Compound	Space group	System	Theory	Result
VHf$_2$S$_6$	No. 148	two-dimensional crystal, 2L	r2SCAN+D3(BJ)	electronic DOS in a window of about ±0.2 eV centered on the Fermi energy 0.337 states/eV per atom; spin polarisation near the Fermi level 98.27 %; maximum spin magnetic moment on a single atom 1.178 μB
Ti3Co2Ga3	P-62m	(10-10) surface, 17.1 Å film	LDA	electronic DOS in a window of about ±0.2 eV centered on the Fermi energy 0.701 states/eV per atom